DFT results

At the LDA level, Mg3S2Se [Immm] shows an E_form of -1.41 eV/atom.

According to HSE06, MnZn2CoSe4 [P-42m] (+0.75% uniaxial strain along [001]) (remark: without LO-TO splitting) has a highest-frequency Γ mode without LO–TO splitting of 259 1/cm.

At the PBEsol level, CaScPt2Ga2 [P-3m1, No. 164] shows a resistivity ρ at 300 K of 25.0 micro-ohm cm.

According to PBEsol+DMFT, ZrVNi2Ge4 [P4mm, No. 99] has a calculated E_gap of 0.00 eV.

At the r2SCAN level, Re5Ga [Cmmm, No. 65] (ε_biax = +3% in the (100) plane, all other strains zero) shows a nearest-neighbor distance averaged over all atoms of 2.702 angstrom, a shortest Re nearest-neighbour distance of 2.604 angstrom and a distance from Re to its farthest first-shell neighbor of 2.875 angstrom.

At the PBEsol level, Lu2Se3 [R-3c, No. 167] shows an E_form of -1.76 eV/atom.

According to rev-vdW-DF2, Au2CaSnSe2Te2 [C2, No. 5] (remark: doubtful: it relaxed to a cell whose proportions differ from the given one's by over 8%) has a conduction-band effective mass of 0.33 m0.

According to HISS, Zr4Fe4AlGa [C2/m, No. 12] has a N(E) within ~0.4 eV of E_F of 0.360 states/eV per atom and an alloy formation enthalpy from the Immm parent compounds Zr2Fe2Al and Zr2Fe2Ga of -0.691 meV/atom.